Simulation summary

At the DFT (PBE) level, GeSi2O6 in C222 shows an electron effective mass of 0.54 electron masses.
According to DFT (PBEsol), HfGeO4 in Cmmm has an electron effective mass of 0.32 electron masses.
At the DFT (PBE) level, CaGaSiH in P3m1 (same cell size and shape as CaGaGeH) (remark: doubtful: the gap is so narrow that the bands may be inverted) shows an electron effective mass of 0.26 electron masses.
At the PBE+D4 level, In2TeSe in Cm (-2.4% uniaxial strain along [100], other dimensions held) shows an electron effective mass of 0.07 electron masses.
According to DFT (PBEsol), GaFe3O6 in R3 (remark: doubtful) has an electron effective mass of 3.60 electron masses.
At the DFT (PBEsol) level, K4CdP2 in R-3m (-1.6% uniaxial strain along [11-20]) shows an electron effective mass of 0.27 electron masses.
According to GFN1-xTB (tight binding), AlB3N4 in P-4m2 has an electron effective mass of 1.90 electron masses.
According to DFT (PBEsol), K3TaNb2O9 in Cm has an electron effective mass of 0.51 electron masses.